ωB97M-V//ωB97X-D3(BJ) predicts that gaseous PbOF2 (name: difluorooxolead) has a cation energy change on optimisation from the neutral molecule's geometry of -0.30 eV and a ΔE_relax (anion, neutral geometry → anion geometry) of -1.59 eV.
r2SCAN+rVV10//rev-vdW-DF2 gives tmeda adsorbed on Al/Co-terminated CoAl(110) (tmeda: tetramethylethylenediamine) (remark: the same calculation in rev-vdW-DF2 missed its lab check on binding energies; the slab's lower magnetic state isn't used) a Gibbs free energy change on adsorption (harmonic) at 200 °C and 10 Pa of 0.08 eV, a Gibbs free energy change on adsorption (harmonic) at 300 °C and 10 Pa of 0.38 eV and a Gibbs free energy change on adsorption (harmonic) at 400 °C and 10 Pa of 0.67 eV.
rev-vdW-DF2 gives an adlayer of acac on Al-terminated θ-CuAl2(001) (1.46 nm² cell, acac: acetylacetonate) (remark: the surface itself rearranges; lies above a mixture of thinner and denser layers in rev-vdW-DF2) a φ (coverage 2.1 nm⁻²) of 3.48 eV and an adsorbate Bader charge, averaged over the adlayer, at 2.1 adsorbates/nm² of -2.55 e.
r2SCAN+rVV10 gives a metal–ferroelectric–metal stack (P4mm KNbO3 (001) film, TiC (001) electrodes, short-circuited) (17 cation planes thick, ending in KO, rock-salt TiC strained to fit the film, abrupt single-domain model, planes counted from the interface that the polarization points away from) (remark: not checked against measurements; the electrode is strained by up to 8.1%) a DOS at the Fermi level in cation layer 13 of 0.0045 per eV per cation, a DOS at the Fermi level in cation layer 14 of 0.33 per eV per cation, a DOS at the Fermi level in cation layer 15 of 0.0061 per eV per cation, a DOS at the Fermi level in cation layer 16 of 0.46 per eV per cation and a DOS at the Fermi level in cation layer 17 of 0.0069 per eV per cation.
DFT-r2SCAN gives F on O's site in amorphous In-Ga-Zn oxide (In:Ga:Zn = 1:2:1) (at an O site originally bonded to Ga at 1.88 Å, Ga at 1.93 Å, Ga at 1.98 Å) (remark: a learned potential made the glass; not checked against measurements; one site in one model; in a larger cell the conduction band may take its electrons; includes a lasting rearrangement of the glass) a trap depth E_c − E_t (+1/-1) of -1.16 eV.
DFT-r2SCAN gives an O atom (bonded to 1 In, 1 Ga and 2 Zn; to 1 In, 1 Ga and 1 Zn without the defect; 2.92 Å from the defect) at an O vacancy holding one H (charge +1; as H on metal; the missing O was bonded to 1 In, 1 Ga and 2 Zn; nearest metals Zn at 1.7 Å, Zn at 1.8 Å, Ga at 2.1 Å, In at 3.0 Å and Zn at 3.2 Å) in a-InGaZnO4 (cooling rate 3 K/ps) (remark: such values missed their lab check; a learned potential made the glass; includes a lasting rearrangement of the glass) a C_Q (e²qQ/h) of ¹⁷O of -2.26 MHz and an asymmetry η_Q of the quadrupole coupling tensor of 0.47.
LAK gives half-Heusler magnesium silver antimonide (crystal structure from r2SCAN) (remark: without dispersion, so weakly bound layers or chains may lie too far apart) an average carrier speed at the Fermi level of 7.05 ×10⁵ m/s.
RPBE on rescaled rev-vdW-DF2 geometries predicts that As in place of one Ti atom in the top plane of the Si/Ti-terminated C54-TiSi2(131) surface (axes a < b < c) (remark: the same calculation in rev-vdW-DF2 missed its lab check on pure metals; metastable, as the impurity lies lower away from the site) has a substitution energy of As for Ti (As referenced to gas-phase AsH3 minus 3/2 H2, Ti to solid Ti) of 0.80 eV and a segregation energy relative to the equivalent site 4.6 Å below the surface (negative if this site is favored) of -2.72 eV.
PBEsol ΔSCF on r2SCAN+rVV10 geometries gives a C atom (in C10H9Co2O4; bonded to 2 C and 2 Co) of reacted dicobalt hexacarbonyl tert-butylacetylene (split into C10H9Co2O4 (on Al and Ru), 2 × CO (on Ru) and H (on Ru)) on clean (110)-oriented RuAl surface (adsorbed at a surface density of 1.00 × 10¹⁴ per cm²) (remark: its lab check passed, but had no case like this; other products may be lower) a C 1s core-level binding energy (CLBE, Fermi-level reference, aligned to one measured peak) of 283.70 eV.
DD-PBE0 on HSE06 geometries gives a gallium monovacancy in monoclinic gallium(III) oxide (charge -1, spin 1, on the Ga site with 4 O at a mean 1.84 Å, about C2h symmetry, nucleus: Ga with 4 O at 1.82 to 1.88 Å, 3.24 Å from the atom with the most spin, mean of 4 alike) (remark: the isotropic part lacks core polarization) a ⁶⁹Ga isotropic hyperfine coupling of -1.51 MHz and an axial hyperfine coupling constant b of ⁶⁹Ga (with A∥ = a + 2b) of 0.20 MHz.
PBE0-D3(BJ)/SMD//B3LYP-D4 with no outer waters gives the aqueous conversion of [FeCl(H2O)5]⁺ (octahedral, quintet) to [FeCl(H2O)4]⁺ (trigonal bipyramidal, quintet) (balanced with H2O(l)) (remark: not checked against measurements) a ΔG⦵ at 25 °C of 6.6 kJ/mol.
DFT-r2SCAN predicts that a complex of a hydrogen interstitial and an oxygen substitutional on sulfur in 2H-molybdenum disulphide (2H polytype, at the measured lattice, charge +1, C3v symmetry, local vibrational mode: the 3rd highest of 3) has a deuterium isotopic shift Δν in the harmonic approximation (D substituted for the defect H) of -10.5 1/cm, a harmonic H/D frequency ratio with the defect's H replaced by D of 1.021 and a ν_harm(¹⁸O) − ν_harm(¹⁶O) for isotopic substitution of the defect O of -18.8 1/cm.